Calculations on an O atom (bonded to 2 In and 1 Ga; 3.45 Å from the defect) at an O vacancy (charge +2; the missing O was bonded to 3 In; nearest metals In at 1.8 Å, In at 2.1 Å, In at 2.5 Å, In at 3.3 Å and Ga at 3.3 Å) in a-InGaO (In:Ga = 2:1) with r2SCAN (remark: such values missed their lab check; a learned potential made the glass; includes a lasting rearrangement of the glass) yield a NQCC C_Q for ¹⁷O of 4.84 MHz and an EFG asymmetry parameter η of 0.47.

With PBEsol on rescaled r²SCAN geometries, we obtain for He trapped at a vacancy of O in IrO$_2$ [P4$_2$/mnm] (remark: not checked against measurements) a common logarithm of the vacancy content per matrix atom that puts half of the He in He–vacancy complexes at 100 °C of -2.6, a common logarithm of the vacancy content per matrix atom that puts half of the He in He–vacancy complexes at 400 °C of -1.6 and a common logarithm of the vacancy content per matrix atom that puts half of the He in He–vacancy complexes at 800 °C of -1.2.

With LDA, we obtain for HfO$_2$ (tetragonal, P42/nmc) with 3.12% of the anions replaced by Se (fully relaxed Hf$_{32}$O$_{62}$Se$_2$ supercell) (remark: not checked against measurements; the tetragonal cell is distorted, and is tetragonal only on average) a calculated VBM–CBM gap (counting any defect levels) of 2.6 eV.

With ωB97M-V//r²SCAN+rVV10, we obtain for the reaction Ni* + 2 F* + HNMe2(g) → Ni vacancy + NiF(NMe2)(g) + HF(g) at a top Ni atom (originally bonded to 5 F) on NiF$_2$(110) facet (1.20 nm² supercell) (remark: r2SCAN+rVV10 missed its lab check on which materials etch) an overall reaction energy per atom removed of 5.98 eV.

With rev-vdW-DF2, we obtain for Co(iPr-amd)2 adsorbed on Co/Si-terminated CoSi(100) precovered with 1.9 N(CH3)2 per nm² (1.56 nm² cell, iPr-amd: N,N'-diisopropylacetamidinate) (remark: this method missed its lab check on clean surfaces; close to its periodic image, so may depend on the cell's size) a binding energy to the surface (negative if bound) of -2.82 eV and a change in adsorbate binding energy from the clean surface (positive = weakened, negative = strengthened) of 1.53 eV.

Calculations on the reaction Si-C + HCl → Si-Cl + H-C of one molecule with one Si-C bond in amorphous hydrogenated silicon carbide (a-SiC:H) containing 42 at.% hydrogen (Si$_{40}$C$_{44}$H$_{60}$ model) (for cleavage of one typical Si–C bond of length 1.92 Å, Si center bound to 4 C, departing C bound to 2 H and 2 Si, angles at C of 103°, 109° and 120° to the bond) with transition-state theory on r²SCAN+rVV10 (remark: not checked against measurements; the glass is a bond-switching model; may be several orders of magnitude too high; no tunnelling or back reaction) yield a log10 of the rate constant in s⁻¹ from the pre-reaction complex at 25 °C of 6.8 and a log10 of the rate in s⁻¹, normalized per bond, at the equilibrium gas loading for 1 bar and 25 °C of -42.7.

With DLPNO-CCSD(T)/CBS//B3LYP-D4 plus ωB97M-V/SMD solvation, we obtain for Si(OH)$_3$–CH$_3$ + F⁻(aq) (Si–C cleavage, low-k OSG cluster model) (associative pathway, 4 additional explicit waters, etchant concentration 1 mol/L) (remark: this method missed its lab check) a Gibbs free energy of the reactant complex relative to the separated reactants at 25 °C of 17.5 kJ mol⁻¹, a relative Gibbs energy of TS1 (Si-F formation, 25 °C, separated reactants taken as zero) of 56.7 kJ mol⁻¹, a ΔG$_{IM}$ relative to the sum of the isolated reactants (adduct intermediate, T = 25 °C) of 39.8 kJ mol⁻¹, a ΔG(isolated reactants → transition state 2) for Si–C cleavage accompanied by H transfer at 25 °C of 161.9 kJ mol⁻¹ and a relative Gibbs energy of the post-reaction complex (25 °C, separated reactants as zero) of -71.3 kJ mol⁻¹.

With r2SCAN, we obtain for NbN [Fm$\bar{3}$m] (uniaxial tension along [100] superimposed on a constant hydrostatic tensile stress of 2 GPa, other stress components relaxed, stress and strain relative to the hydrostatic state) (remark: in r2SCAN the structure is unstable, or nearly so, even before it's strained) a transverse strain ε_[010] under an applied tensile strain of 15% of -2.5 %.

With r2SCAN, we obtain for an O atom (bonded to 1 In, 1 Ga and 1 Zn at 1.82 to 2.13 Å) in amorphous In-Ga-Zn oxide (In:Ga:Zn = 2:1:3) (defect-free, quenched sample 5) (remark: such values missed their lab check; a learned potential made the glass) a NQCC C_Q for ¹⁷O of 4.33 MHz and an EFG asymmetry parameter η of 0.63.

With r2SCAN, we obtain for He trapped at a vacancy of Al in TiAlN$_2$ [I4$_1$/amd] (He (neighbours: 6 N, 4 Al), Ti-on-Al antisite) (remark: rough, from a coarse k-mesh) a V$_{rel}$ of 1.5 Å^3.

Calculations on a Cl atom (bonded to Zr, and to Hf of the surface) of intact adsorbed ZrCl4 on fluorinated m-HfO$_2$($\bar{1}$11) at a coverage of 18.3 F atoms nm⁻² (at a coverage of 0.76/nm²) with r²SCAN on r²SCAN+rVV10 geometries (remark: the surface is metastable, as it has a lower form; partly dissociated, with a bond stretched by over 18%) yield a ground-state q$_{Bader}$(Cl) of -0.63 e, a Q$_{Bader}$ of Cl (final state, incl. core-hole charge) of 0.06 e and an adsorbate's uptake of Bader electrons in response to core ionisation (overstates the charge transfer) of 0.22.

With RPBE//rev-vdW-DF2, we obtain for BH$_2$ adsorbed on Mo(321) already carrying 7.2 Br adatoms per square nanometre (supercell area of 1.11 nm²) (remark: the same calculation in rev-vdW-DF2 missed its lab check on clean surfaces) a formation energy ΔE$_f$ with respect to gaseous BH$_3$ and H$_2$ of -1.57 eV and a change in adsorbate binding energy from the clean surface (positive = weakened, negative = strengthened) of 0.73 eV.

Calculations on Sr-Hf co-doped wurtzite AlN with 12.5% Sr and 12.5% Hf on the cation sites (unstressed single-domain crystal, disorder represented by a single Al$_{36}$Sr$_6$Hf$_6$N$_{48}$ quasirandom cell) with PBEsol (remark: not checked against measurements) yield a piezoelectric stress constant e33 of 1.45 C/m², a piezoelectric stress constant e31 of -0.60 C/m², a piezoelectric stress constant e15 of -0.35 C/m² and an effective e$_{31}$ of a clamped film of -1.24 C/m².

Calculations on the reaction O2 → O* + O* (dissociative adsorption) on bare Ta(110) (1.23 nm² cell) with RPBE//r²SCAN+rVV10 (remark: not checked against measurements) yield a reaction energy relative to the separated reactants of -9.21 eV.

Calculations on single H atom on the Rh(111) surface bearing 2.5 CH3C5H4 per nm² (supercell area of 1.57 nm²) with RPBE//rev-vdW-DF2 (remark: the same calculation in rev-vdW-DF2 missed its lab check on clean surfaces; the clean surface's cell may differ in width) yield a change in adsorbate binding energy from the clean surface (positive = weakened, negative = strengthened) of 0.13 eV.

With rev-vdW-DF2, we obtain for SiH$_3$CH$_3$* → SiH$_2$CH$_3$* + H* on Si-terminated C54-TiSi$_2$(111) with 17.6 Ti/nm² preadsorbed (supercell area of 1.36 nm²) (remark: this method missed its lab check on clean surfaces' barriers; the program warned about an electronic state; it binds differently on the clean surface; the clean surface's value is doubtful) a ΔE$_a$,app (covered − clean), with gas-phase reference states of -1.76 eV.

Calculations on the aqueous cleavage of the Si-O bond of Si(OH)$_3$-OC$_2$H$_5$ (a cluster model of deposited SiO$_2$) by H$_3$PO$_4$ (associative pathway, 3 additional explicit waters, etchant concentration 1 mol/L) with r²SCAN-D4/SMD//B3LYP-D4 (remark: this method missed its lab check) yield a Gibbs free energy barrier at 25 °C (largest rise from the reactants or any preceding minimum) of 50.9 kJ mol⁻¹ and a common logarithm of the transition-state theory (TST) rate per bond per second in 1 molar etchant at 25 °C of 3.9.

With PBEsol on HSE06 geometries, we obtain for Al on La's site next to a vacancy of O in hexagonal La2O3 [P-3m1] (charge -2, spin 1, on the O site with 4 La at a mean 2.39 Å, about C1 symmetry, nucleus: La with 7 O at 2.32 to 2.78 Å, 3.84 Å from the atom with the most spin) (remark: hardly checked against measurements for such a metal; the ground state is unsure; probably depends on the cell's size; the orbital term is left out, and may be large; the isotropic part lacks core polarization) an isotropic hyperfine constant a$_{iso}$ of ¹³⁹La of 18.4 MHz and a ¹³⁹La dipolar hyperfine term A$_{dip}$ (A∥ = A$_{iso}$ + 2A_dip) of -0.34 MHz.

With DD-PBE0 on r²SCAN geometries, we obtain for an extra W atom in hydrogenated amorphous silicon carbonitride (SiCN:H) with 21% H (charge +3, Fermi level at mid-gap, mean over cells' lowest sites) (remark: not checked against measurements; the glass is a bond-switching model; the guest binds to a flaw of the glass in some cells; the glass settled further in some cells) an E$_{sol}$ (ref. free W atom) of -3.23 eV.

With binary-encounter-Bethe (BEB) theory on G0W0 levels//ωB97X-D3(BJ), we obtain for gaseous CClBr3 (name: tribromochloromethane) (remark: this method missed its lab check) a maximum total electron-impact ionization cross section of 17.8 Å².

Calculations on an O atom (bonded to 4 In; 3.93 Å from the defect) at an O vacancy holding two H (charge 0; as two H on metals; the missing O was bonded to 4 In; nearest metals In at 2.1 Å, In at 2.2 Å, In at 2.3 Å, In at 2.4 Å and Ga at 3.2 Å) in amorphous In-Ga-Zn oxide (In:Ga:Zn = 4:1:1) with HSE06 on r²SCAN geometries (remark: such values missed their lab check; a learned potential made the glass; the sign means little, as η is near 1) yield a NQCC C_Q for ¹⁷O of -2.09 MHz.

With r²SCAN+rVV10, we obtain for silver (111) surface, bare before adsorption, with 13.9 × 10¹⁴ S atoms/cm² adsorbed (0.86 nm² supercell) (remark: a rebuilt layer, which a real surface needn't reach) a mean net atomic charge (Bader) before modification, surface Ag that gains 2 added S neighbors of 0.01 e, a mean Bader charge of surface Ag bonded to 2 added S, after modification of 0.27 e, an average initial length of the Ag–Ag back bonds left unbroken by the modification, for surface Ag atoms that bond to 2 added S of 2.880 Å and a mean bond distance from surface Ag carrying 2 added S to its back-bonded Ag neighbours, intact bonds, after modification of 2.955 Å.

Calculations on Rh$_2$Si [Pnma] (Co$_2$Si prototype, b < a < c setting, pure shear stress on (010) along [100], other strains free to relax) with RPBE (remark: not checked against measurements) yield an engineering shear strain γ$_m$ corresponding to the stress maximum of 14 %.

With RPBE on rescaled r²SCAN geometries, we obtain for a single S atom inserted into amorphous TaN (one cell, migration-limiting saddle on the easiest endless route, neighbours N 1.61 Å, Ta 2.33 Å, Ta 2.34 Å, Ta 2.80 Å, zero-point energy not included) (remark: not checked against measurements; the glass itself settled at a site, which makes this unsure; the glass itself settled at a saddle, which makes this unsure; a most stable site has a host atom moved to another place, and a lower one may have been missed; one hop may have a higher saddle; for H in metallic glasses such barriers are mostly above the measured ones; a learned potential made the glass) a diffusion energy barrier of 5.01 eV.